Calculations on the (10-12) surface of Ba2IrPtGa2 [P-6m2] with r2SCAN+rVV10 yield a surface formation energy of 0.82 J/m2.